{"compound": "NiPdPtCu", "space_group": "I-4m2", "method": "r2SCAN + SOC", "orbital moments (spins along a, Cu) [μB]": -0.004}
{"compound": "Fe2Ni9Rh", "space_group": "P4/mmm", "method": "r2SCAN + SOC", "orbital moments (spins along c, Fe) [μB]": 0.052, "orbital moments (spins along c, Rh) [μB]": 0.084, "orbital moments (spins along a, Fe) [μB]": 0.055, "orbital moments (spins along a, Rh) [μB]": 0.098}
{"compound": "CoCrSe2", "space_group": "Pmm2", "method": "r2SCAN + SOC", "orbital moments (spins along a, Cr) [μB]": 0.004, "orbital moments (spins along b, Cr) [μB]": 0.003}
{"compound": "LaYFe10", "space_group": "Pmmm", "method": "r2SCAN + SOC", "orbital moments (spins along c, La) [μB]": -0.018, "orbital moments (spins along c, Y) [μB]": -0.007, "orbital moments (spins along b, La) [μB]": -0.018, "orbital moments (spins along b, Y) [μB]": -0.008}